HSE06 gives K2NaAs (F-43m) a calculated band gap of 1.2 eV.

GW (G₀W₀@r²SCAN) predicts that Ba3MgTa2O9 (P-3m1) has a calculated band gap of 5.2 eV.